DFT results

4H-SiC (No. 186), Ti interstitial, 4H polytype, charge +2, spin 1, about C3v symmetry, nucleus: C with 4 Si at 1.87 to 2.05 Å and 1 Ti at 2.09 Å, 2.09 Å from the atom with the most spin, mean of 3 alike by HSE06 => A(¹³C) principal value (smallest in magnitude) 0.51 MHz, principal ¹³C hyperfine coupling constant of intermediate magnitude -1.68 MHz, largest-magnitude principal value of the ¹³C hyperfine tensor -4.81 MHz, part of the ¹³C hyperfine constant a<sub>iso</sub> due to core-electron spin polarization -4.36 MHz